Crystal & Symmetry & Case & Functional & Largest spin moment on one atom [μB] \\
\hline
monoclinic LiCrGe$_2$O$_6$ (001) surface & No. 15 & film thickness 10.2 Å & HISS & 2.548 \\